{"compound": "N1 Pd1 Ti2", "space_group": "R3m", "method": "DFT (r2SCAN)", "small-sphere absorption in water over the 400–700 nm range [μm²/μm³]": 15, "small-sphere absorption in water over the 700–1350 nm range [μm²/μm³]": 5.1}